DFT results

| compound | system | theory | remark | desorption energy (E$_{des}$) of the etch product [eV] |
|---|---|---|---|---|
| α-AlF$_{3}$(11-20) surface | reaction AlBr2* + F* → Al vacancy + AlFBr2(g) at a top Al atom (originally bonded to 5 F), 1.39 nm² surface cell | rev-vdW-DF2//r²SCAN+rVV10 | not checked against measurements; a state may be metastable | 2.91 |
| CoF$_{2}$(110) slab | reaction Co* + 2 F* → Co vacancy + CoF2(g) at a top Co atom (originally bonded to 5 F), 1.25 nm² surface cell | rev-vdW-DF2//r²SCAN+rVV10 | not checked against measurements; its electronic state is in doubt | 3.26 |
| chlorinated monoclinic HfO2(-111), with 9.2 Cl per nm² | reaction Hf(CF3COO)* + 3 Cl* → Hf vacancy + HfCl3(CF3COO)(g) at a top Hf atom (originally bonded to 4 O and 3 Cl), 1.31 nm² cell | RPBE//r²SCAN+rVV10 | not checked against measurements; includes the strain of a crowded layer; may include a rearrangement of the surface | -0.16 |
| CrF3(01-12) at its fivefold site | reaction Cr* + 3 F* → Cr vacancy + CrF3(g) at a top Cr atom (originally bonded to 5 F), 1.27 nm² cell | r²SCAN+rVV10 | not checked against measurements; includes a rearrangement of the surface | 6.18 |
| HfF4(-111) | reaction Hf(acac)2* + 2 F* → Hf vacancy + HfF2(acac)2(g) at a top Hf atom (originally bonded to 6 F), 1.78 nm² cell | rev-vdW-DF2//r²SCAN+rVV10 | not checked against measurements | 2.98 |
| CuCl(110) slab | reaction Cu(CH3COO)* → Cu vacancy + Cu(CH3COO)(g) at a top Cu atom (originally bonded to 3 Cl), 1.60 nm² surface cell | ωB97M-V//r²SCAN+rVV10 | not checked against measurements; the whole slab distorted, so it may not be the real surface | 2.80 |
| Al$_{2}$O$_{3}$(0001) (α phase, bare surface) | reaction AlCl3(NMe3)2* + 3 H* (on O) → Al vacancy holding 3 H + AlCl3(NMe3)2(g) at a top Al atom (originally bonded to 3 O), 1.37 nm² surface cell | RPBE//r²SCAN+rVV10 | not checked against measurements; a state may be metastable | 0.25 |
| MgF$_{2}$(110) slab | reaction Mg(acnac)* + F* → Mg vacancy + MgF(acnac)(g) (acnac = 4-iminopent-2-en-2-olate) at a top Mg atom (originally bonded to 5 F), 1.58 nm² surface cell | HSE06-D3(BJ)//r²SCAN+rVV10 | not checked against measurements | 5.53 |